DFT results

| Crystal | Symmetry | Case | Functional | Result |
|---|---|---|---|---|
| trigonal CoNi₂InSb (cobalt nickel indium antimonide) | P3m1 | - | r2SCAN+rVV10 | calculated band gap 0.0 eV |
| BaB2GeO6 | R-3 | -0.75% uniaxial strain along [0001] | r²SCAN | calculated smallest direct gap 5.126 eV |
| tetragonal Ga₂S₂Te | I4₁md | - | r²SCAN | shear modulus (Hill average) 22.80 GPa; Young's modulus (Hill average) 54.79 GPa; elastic constant C11 67.18 GPa; elastic constant C12 12.74 GPa; elastic constant C13 15.18 GPa |
| Ti3TaNi2 | Fmm2 | - | HSE | calculated band gap 0.0 eV |
| rhombohedral ordered In₀.₅Al₀.₅Sb | R3m | +1.6% uniaxial strain along [11-20] | HSEsol | calculated smallest direct gap 0.853 eV |
| orthorhombic Cd₃BeTe₂Se₂ | Cmm2 | - | PBEsol+D3(BJ) | bulk modulus 56 GPa |
| orthorhombic MgLi₂Cl₂Br₂ | Cmmm | - | r²SCAN | lowest optical phonon at the zone centre (negative if imaginary) 74.12 cm⁻¹; mean electronic relative permittivity 2.967; long-wavelength refractive index (mean over directions) 1.722 |
| cubic titanium diselenide | Fd3̄m | - | PET-OMAD-S (machine-learned potential) | shear modulus (Hill average) 25.39 GPa; Young's modulus (Hill average) 64.59 GPa; elastic constant C11 74.22 GPa; elastic constant C12 33.70 GPa; elastic constant C44 29.53 GPa; Poisson's ratio (Hill average) 0.272 |